Simulation summary

Crystal; Symmetry; System; Method; Remark; Largest atomic spin magnetic moment [Bohr magnetons]
InMnScSe3; Cmcm, No. 63; -; HISS; not the ground state; 4.389
O5Ta2; Pmmn, No. 59; Cr_Ta defect, 25% Cr; DFT-HSE06; doubtful: differences from other cells or methods may come from unequal k-meshes, smearings or other settings; 0.912
F2Ra2Te; I4/mmm, No. 139; Sb_Te defect, 1 in 5; PBEsol+SOC; doubtful: differences from other cells or methods may come from unequal k-meshes, smearings or other settings; 0.210
CF2Ho2; -; (11-20) thin film, about 7 Å thick, with Er for the outermost Ho; DFT-PBEsol; -; 3.782